Calculated properties

Y2Pd2O7 [Fd-3m, no. 227], (111) surface plane by r²SCAN+rVV10 (remark: may be polar) -> surface formation energy 1.82 J m-2
Sc2PS [R-3m, no. 166], (10-14) surface plane by DFT (r2SCAN) -> work function 3.20 eV
PaNi [Cmcm], (010) surface, no spin by DFT (r2SCAN) -> work function 2.36 eV
HgZn11Ga2Al2S16Cl4 [P-4, no. 81] by hybrid DFT (HSE06) -> calculated VBM–CBM gap 2.88 eV